amorphous Ga<sub>2</sub>O<sub>3</sub>, Ga atom (neighbours O at 1.85, 1.87, 1.89, 1.97 and 2.12 Å; nearest metal Ga at 3.00 Å; 4.21 Å from the defect) at an O vacancy with one H 2.1 Å away (charge 0; as H on metal; the missing O was bonded to 2 Ga; the metals nearest to the vacant site are Ga at 1.2 Å, Ga at 2.2 Å, Ga at 3.2 Å, Ga at 3.5 Å and Ga at 3.5 Å) by LAK on r2SCAN geometries (remark: not checked against measurements; a learned potential made the glass; the isotropic part lacks core polarization; this form is never the stable one in HSE06) => isotropic hyperfine parameter for ⁶⁹Ga 20.8 MHz, smallest-magnitude principal component of the ⁶⁹Ga HFC tensor 19.4 MHz, principal value of A(⁶⁹Ga) with the second-largest magnitude 19.9 MHz, principal ⁶⁹Ga HFCC (largest in magnitude) 23.2 MHz
amorphous 1:4:1 indium-gallium-zinc oxide, Ga atom (neighbours O at 1.87, 1.87, 1.89, 2.00 and 2.26 Å; nearest metal Ga at 3.09 Å; 4.48 Å from the defect) at an O vacancy with one H 2.3 Å away (charge 0; as H on metal; the missing O was bonded to 1 In and 2 Ga; the metals nearest to the vacant site are Ga at 1.7 Å, Ga at 2.0 Å, In at 2.2 Å, Zn at 3.1 Å and Ga at 3.2 Å) by r2SCAN (remark: not checked against measurements; a learned potential made the glass; this method's Ga and In couplings were 30 to 70% too small in two measured radicals; the isotropic part lacks core polarization; this form is never the stable one in HSE06) => isotropic hyperfine parameter for ⁶⁹Ga 94.6 MHz, smallest-magnitude principal component of the ⁶⁹Ga HFC tensor 92.2 MHz, principal value of A(⁶⁹Ga) with the second-largest magnitude 92.8 MHz, principal ⁶⁹Ga HFCC (largest in magnitude) 98.8 MHz